DFT results

Hf2Ti2Ni4SiGe3 (Cm)
functional: DFT-LDA
remark: doubtful: it includes the strain energy of another functional's geometry
energy of mixing from HfTiNi2Si2 and HfTiNi2Ge2 in the R3m structure: 2.480 meV/atom